{"formula": "ordered Ga0.8Al0.2P0.6Sb0.4", "sg": "Cm, monoclinic", "case": "Ge dopant on a Ga site (site 2 of 4), 1 in every 12 substituted", "xc": "DFT (r2SCAN)", "substitution energy E_sub [eV]": 1.58}
{"formula": "SnGe6", "sg": "Imm2, orthorhombic", "case": "Al dopant on a Ge site (site 2 of 7), 1 in every 24 substituted", "xc": "r2SCAN+rVV10", "remark": "doubtful: it includes the strain energy of another functional's geometry", "substitution energy E_sub [eV]": 0.16}
{"formula": "ordered GaP0.8Sb0.2", "sg": "Cm, monoclinic", "case": "Pb dopant on a Ga site (site 3 of 5), 1 in every 15 substituted", "xc": "DFT (LDA)", "remark": "doubtful: it includes the strain energy of another functional's geometry", "substitution energy E_sub [eV]": 2.18}
{"formula": "Mg2Rh6C", "sg": "Fm-3m, cubic", "case": "B dopant on a C site, 1 in every 4 substituted", "xc": "PET-OMat-S (machine-learned potential)", "substitution energy E_sub [eV]": -0.68}
{"formula": "PtPd3Al3Si", "sg": "R3", "case": "Ga substituting for Pt, 1 in 4", "xc": "hybrid DFT (HSE06)", "remark": "doubtful: it includes the strain energy of another functional's geometry", "substitution energy E_sub [eV]": 3.46}
{"formula": "Nb3B2", "sg": "P4/mbm, tetragonal", "case": "Sc dopant on a Nb site (6-fold site), 1 in every 18 substituted", "xc": "hybrid DFT (HSE06)", "substitution energy E_sub [eV]": 1.43}
{"formula": "FeCo6Al5", "sg": "C2/m, monoclinic", "case": "Hg dopant on an Al site (site 3 of 3), 1 in every 15 substituted", "xc": "BEEF-vdW", "remark": "doubtful: it includes the strain energy of another functional's geometry", "substitution energy E_sub [eV]": 3.52}
{"formula": "LiO8", "sg": "P-1, triclinic", "case": "Mg dopant on a Li site, 1 in every 4 substituted", "xc": "rVV10", "remark": "doubtful: a missing or small moment may come from starting with too little spin, or none", "substitution energy E_sub [eV]": -1.04}
{"formula": "Ta3Mo4Cr", "sg": "P4/mmm, tetragonal", "case": "Fe dopant on a Cr site, 1 in every 4 substituted", "xc": "DFT (r2SCAN)", "substitution energy E_sub [eV]": 0.23}
{"formula": "Rh4SiP", "sg": "R-3m, rhombohedral", "case": "C dopant on a P site, 1 in every 4 substituted", "xc": "BEEF-vdW", "substitution energy E_sub [eV]": 4.02}
{"formula": "ordered Cd0.875Zn0.125S", "sg": "Amm2, orthorhombic", "case": "Ga dopant on a Cd site (site 2 of 5), 1 in every 14 substituted", "xc": "DFT (r2SCAN)", "substitution energy E_sub [eV]": 1.02}
{"formula": "MgAuAg3", "sg": "C2/c, monoclinic", "case": "Cu dopant on a Mg site, 1 in every 6 substituted", "xc": "DFT-PBEsol", "substitution energy E_sub [eV]": 1.30}
{"formula": "NaCa2AgBr6", "sg": "R3, rhombohedral", "case": "Mg dopant on a Ca site (site 1 of 2), 1 in every 6 substituted", "xc": "DFT-PBEsol", "substitution energy E_sub [eV]": 1.78}
{"formula": "ZrTiVN3", "sg": "P3m1, trigonal", "case": "Hf dopant on a Zr site, 1 in every 4 substituted", "xc": "rSCAN", "remark": "doubtful: it includes the strain energy of another functional's geometry", "substitution energy E_sub [eV]": -0.23}
{"formula": "Ba2BiTaO6", "sg": "R-3", "case": "W substituting for Ta, 1 in 4", "xc": "DFT-PBEsol", "substitution energy E_sub [eV]": 3.53}
{"formula": "rhombohedral ScCuO2", "case": "Nb dopant on a Sc site, 1 in every 7 substituted", "xc": "hybrid DFT (HSE06)", "remark": "doubtful: it includes the strain energy of another functional's geometry", "substitution energy E_sub [eV]": 4.30}
{"formula": "TlCuHfS3", "sg": "Cmcm, orthorhombic", "case": "Bi dopant on a Hf site, 1 in every 6 substituted", "xc": "SevenNet-l3i5 (machine-learned potential)", "substitution energy E_sub [eV]": 4.33}
{"formula": "BaMgTe2O7", "sg": "Ama2, orthorhombic", "case": "Se dopant on an O site (site 1 of 5), 1 in every 28 substituted", "xc": "MACE-MPA-0 (machine-learned potential)", "substitution energy E_sub [eV]": 3.24}
{"formula": "YInO3 (yttrium indium oxide)", "sg": "P6_3cm, hexagonal", "case": "W dopant on an In site, 1 in every 6 substituted", "xc": "N12", "remark": "doubtful: it includes the strain energy of another functional's geometry", "substitution energy E_sub [eV]": 1.20}
{"formula": "AgSbS2 (silver antimony sulfide)", "sg": "Pnma, orthorhombic", "case": "P dopant on a Sb site, 1 in every 8 substituted", "xc": "PET-OMAD-S (machine-learned potential)", "substitution energy E_sub [eV]": 0.37}
{"formula": "Zn3Se2Te", "sg": "I-4m2, tetragonal", "case": "S dopant on a Se site, 1 in every 10 substituted", "xc": "DFT (r2SCAN)", "substitution energy E_sub [eV]": -0.17}
{"formula": "Co2AlSi2", "sg": "P-3m1, trigonal", "case": "Mo dopant on a Co site, 1 in every 12 substituted", "xc": "hybrid DFT (HSE06)", "substitution energy E_sub [eV]": 2.46}
{"formula": "TiO", "sg": "P-62m", "case": "Cr substituting for Ti (3-fold site), 1 in 18", "xc": "DFT-PBEsol", "substitution energy E_sub [eV]": 2.94}
{"formula": "ZrPd2O6", "sg": "P-31m, trigonal", "case": "Pt dopant on a Pd site, 1 in every 6 substituted", "xc": "r2SCAN+D3(BJ)-ATM", "substitution energy E_sub [eV]": -0.49}